Simulation summary

| Formula | Space group | System | Functional | Remark | Result |
|---|---|---|---|---|---|
| Al2Sc | Fd-3m | unsupported (111) film with a thickness of 1.96 nm, made, [1-21] transport at 300 K, 17 atomic layers, two Al-terminated surfaces with an as-cut outer Al–Sc interlayer distance of 1.64 Å | RPBE on rescaled r²SCAN geometries | not checked against measurements | G_ball/W (ΔEF = -0.2 eV) 13.6 G₀/nm; G_ball/W (ΔEF = -0.1 eV) 12.2 G₀/nm; G_ball/W (ΔEF = +0.1 eV) 9.06 G₀/nm; G_ball/W (ΔEF = +0.2 eV) 8.55 G₀/nm |
| tantalum(III) nitride | P-6m2 | unsupported (11-20) film with a thickness of 2.94 nm, made, 20-atomic-layer film with current flowing along [1-100] at 300 K | r2SCAN meta-GGA | not checked against measurements; magnetic here, unlike the bulk, perhaps spuriously | G_ball/W (ΔEF = -0.2 eV) 4.76 G₀/nm; G_ball/W (ΔEF = -0.1 eV) 3.87 G₀/nm; G_ball/W (ΔEF = +0.1 eV) 2.86 G₀/nm; G_ball/W (ΔEF = +0.2 eV) 2.99 G₀/nm |
| tantalum disilicide | P6_222 | unsupported (0001) film with a thickness of 0.87 nm, made, 4-atomic-layer film with current flowing along [10-10] at 300 K | r2SCAN meta-GGA | not checked against measurements | G_ball/W (ΔEF = -0.2 eV) 6.25 G₀/nm; G_ball/W (ΔEF = -0.1 eV) 6.00 G₀/nm; G_ball/W (ΔEF = +0.1 eV) 6.52 G₀/nm; G_ball/W (ΔEF = +0.2 eV) 5.77 G₀/nm |
| ScAl | Pm-3m | unsupported (110) film with a thickness of 0.72 nm, made, 3-atomic-layer film with current flowing along [001] at 300 K | PBEsol on rescaled r²SCAN geometries | not checked against measurements | width-normalised Sharvin conductance GSh/W 6.43 G₀/nm; ballistic conductance per unit cross-sectional area 0.702 ×10¹⁵ S/m²; conductance per unit cross section relative to bulk in the ballistic limit 1.89; conductivity relative to bulk at the same constant relaxation time 1.40 |
| TaC | Fm-3m | free-standing 2.97 nm thick (111) film, 23 atomic layers, both faces Ta-terminated, 300 K, current along [10-1] | PBEsol on rescaled r²SCAN geometries | not checked against measurements | G_ball/W (ΔEF = -0.2 eV) 23.7 G₀/nm; G_ball/W (ΔEF = -0.1 eV) 23.9 G₀/nm; G_ball/W (ΔEF = +0.1 eV) 21.6 G₀/nm; G_ball/W (ΔEF = +0.2 eV) 24.8 G₀/nm |
| Pd2Si | P-62m | free-standing 0.32 nm thick (11-20) film, 5 atomic layers, unlike faces with the top one Pd-terminated and cut 0.44 Å above the next Pd layer, 300 K, current along [1-100] | PBEsol + non-self-consistent spin-orbit coupling on rescaled r²SCAN geometries | not checked against measurements | G_ball/W (ΔEF = -0.1 eV) 1.33 G₀/nm |
| tungsten silicide | I4/mmm | unsupported (110) film with a thickness of 1.14 nm, made, slab of 5 atomic layers, ordered H adlayer (5.6 atoms/nm²) on the top surface, 300 K, transport along [1-10] | PBEsol on rescaled r²SCAN geometries | not checked against measurements | width-normalised Sharvin conductance GSh/W 6.48 G₀/nm; ballistic conductance per unit cross-sectional area 0.442 ×10¹⁵ S/m²; conductance per unit cross section relative to bulk in the ballistic limit 3.22; conductivity relative to bulk at the same constant relaxation time 1.79; fraction of the adsorbate-free film's ballistic conductance along the same lattice direction 0.934 |
| OsAl | Pm-3m | unsupported (110) film with a thickness of 0.64 nm, made, 3-atomic-layer film with current flowing along [1-10] at 300 K | RPBE on rescaled r²SCAN geometries | not checked against measurements | G_ball/W (ΔEF = -0.2 eV) 8.03 G₀/nm; G_ball/W (ΔEF = -0.1 eV) 7.70 G₀/nm; G_ball/W (ΔEF = +0.1 eV) 8.91 G₀/nm; G_ball/W (ΔEF = +0.2 eV) 7.68 G₀/nm |
| copper dialuminide | I4/mcm | unsupported (101) film with a thickness of 1.12 nm, made, 18 atomic layers thick, terminated on each side by Al 0.34 Å above the next Cu plane before relaxation, ordered top-side H adsorption at 4.3×10¹⁴ atoms/cm², [1-1-1] transport at 300 K | RPBE on rescaled r²SCAN geometries | not checked against measurements | G_ball/W (ΔEF = -0.2 eV) 7.57 G₀/nm; G_ball/W (ΔEF = -0.1 eV) 7.90 G₀/nm; G_ball/W (ΔEF = +0.1 eV) 6.71 G₀/nm; G_ball/W (ΔEF = +0.2 eV) 7.18 G₀/nm |
| diplatinum silicide | I4/mmm | unsupported (101) film with a thickness of 0.33 nm, made, [1-1-1] transport at 300 K, 3 atomic layers, two Pt-terminated surfaces with an as-cut outer Pt–Si interlayer distance of 0.82 Å | r2SCAN meta-GGA | not checked against measurements | width-normalised Sharvin conductance GSh/W 3.61 G₀/nm; ballistic conductance per unit cross-sectional area 0.850 ×10¹⁵ S/m²; conductance per unit cross section relative to bulk in the ballistic limit 1.06; conductivity relative to bulk at the same constant relaxation time 0.739 |
| hafnium disilicide | Cmcm | unsupported (110) film with a thickness of 0.47 nm, made, 8-layer slab, Si-terminated on both sides, outermost Si–Si interlayer spacing 0.38 Å before relaxation, transport along [001] at 300 K | r2SCAN meta-GGA | not checked against measurements | G_ball/W (ΔEF = -0.2 eV) 3.71 G₀/nm; G_ball/W (ΔEF = -0.1 eV) 4.01 G₀/nm; G_ball/W (ΔEF = +0.1 eV) 4.74 G₀/nm; G_ball/W (ΔEF = +0.2 eV) 5.31 G₀/nm |
| titanium | P6_3/mmc | unsupported (0001) film with a thickness of 2.32 nm, made, 10-atomic-layer film with current flowing along [11-20] at 300 K | PBEsol on rescaled r²SCAN geometries | not checked against measurements; functionals differ widely on its moments | width-normalised Sharvin conductance GSh/W 23.5 G₀/nm; ballistic conductance per unit cross-sectional area 0.794 ×10¹⁵ S/m²; conductance per unit cross section relative to bulk in the ballistic limit 1.22; conductivity relative to bulk at the same constant relaxation time 1.00; majority-spin fraction of the ballistic conductance 49 % |
| copper | Fm-3m | unsupported (110) film with a thickness of 1.14 nm, made, slab of 9 atomic layers, ordered Cl adlayer (5.5 atoms/nm²) on the top surface, 300 K, transport along [001] | r2SCAN meta-GGA | not checked against measurements | G_ball/W (ΔEF = -0.2 eV) 10.7 G₀/nm; G_ball/W (ΔEF = -0.1 eV) 11.1 G₀/nm; G_ball/W (ΔEF = +0.1 eV) 11.7 G₀/nm; G_ball/W (ΔEF = +0.2 eV) 11.5 G₀/nm |
| Pd2Al3 | P-3m1 | free-standing 1.17 nm thick (10-10) film, 10 atomic layers, both faces Al-terminated, 300 K, current along [0001] | r2SCAN meta-GGA | not checked against measurements | G_ball/W (ΔEF = -0.2 eV) 4.46 G₀/nm; G_ball/W (ΔEF = -0.1 eV) 4.44 G₀/nm; G_ball/W (ΔEF = +0.1 eV) 5.20 G₀/nm; G_ball/W (ΔEF = +0.2 eV) 5.70 G₀/nm |